formula	system	functional	length of the Zr–O bond to the leaving group [angstrom]	zirconium–fluorine distance in the new bond [angstrom]	∠(new bond, bond to LG) [°]
the first intermediate in the aqueous cleavage of the Zr-O bond of Zr(OH)3-OZr(OH)3 (a cluster model of ZrO2) by HF	4 further explicit waters, etchant at 1 mol/L, a path on which the metal first binds the new group; at this point: with the bond whole and a new group other than water on the metal	B3LYP-D4/C-PCM	2.012	2.005	97